Calculations on Al substituting for Ge (site 2 of 5) in WGeSi (space group Cm) (1 in 15) with DFT (r2SCAN) yield an a-axis lattice constant of 7.995 Å, a unit-cell edge length b of 4.619 Å, a c of 12.22 Å, an average distance from the impurity site to the 10 nearest atoms of 2.671 Å and a volumetric strain based on volume per atom of -0.103 %.
With DFT-PBEsol, we obtain for WP (tungsten monophosphide) (space group P-6m2, hexagonal) an a-axis lattice constant of 3.210 Å, a c of 3.193 Å, a ρ_calc of 12.52 g/cm^3, an average nearest-neighbor distance of 2.446 Å and a minimum interatomic distance of 2.446 Å. Measurements on WP (MnP type, Pnma) find a density of 12.06 g/cm³ (direct density measurement).